Calculations on the etch step (*O)3Si(CH3) + HF(g) + H2O(g) → (*O)2SiF(CH3) + *OH + H2O(g) (HF breaking the Si-O back bond, with H2O as the proton's relay) on α-cristobalite SiO2(101) with 4.9 Si-CH3 per nm² (1.63 nm² cell) with HSE06-D3(BJ)//r2SCAN+rVV10 with a CCSD(T) cluster correction (remark: not checked against measurements) yield a co-adsorption energy of both molecules before reaction (negative if bound) of -0.78 eV, a reaction energy (from the separated reactants to the separated products) of 0.65 eV and a reaction energy (from the separated reactants to the adsorbed products, before desorption) of 0.51 eV.